DFT results

When neutral Sb on the Al site (Sb$_\text{Al}$) in tetragonal ordered In$_{0.5}$Al$_{0.5}$As$_{0.5}$Sb$_{0.5}$ (P-4m2) (calculated in a cell of 32 atoms) is calculated with GGA-PBEsol (remark: doubtful), the net spin moment of the cell is 0.363 μB and the largest spin moment on one atom is 0.048 μB. We ran WC on the trigonal AlGeO$_3$(10-10) surface (P-31m) (16.8-Å-thick slab) and found that its electron affinity is 3.48 eV. When Al substituting for Cr in rock-salt CrN (Fm-3m) (6.25% Al) is calculated with r²SCAN (remark: not the ground state), the density of states within about 0.4 eV of the Fermi level is 0.424 states/eV per atom, the spin polarisation near the Fermi level is 84.10 %, the net spin moment of the cell is 44.12 μB and the largest spin moment on one atom is 2.633 μB. We ran HSE on a (101) surface slab of Hf$_3$Si$_2$ (≈8-Å-thick layer) and found that its work function is 3.75 eV. When Zn substituting for Al (next to 4 Rh and 4 Ru) in Ru3RhAl4 (P4/mmm) (1 in 16) is calculated with rVV10, the substitution energy is 1.49 eV. We ran BEEF-vdW on a Br dopant on a S site (Br$_\text{S}$) (next to 1 Pd and 2 Sn) in monoclinic PdSnS$_4$ (C2/m) (1/36 substitution) and found that its calculated widest gap near the Fermi level is 0.405 eV and its calculated gap between filled and empty levels is 0.155 eV. We ran HSE on the orthorhombic Na$_3$BrI$_2$(010) surface (Immm) (9.4-Å-thick slab) and found that its ionization energy is 6.45 eV. When monoclinic AgGaSTe (Cc) is calculated with mBEEF, the hole mass (harmonic mean over directions) is 0.284 m_e.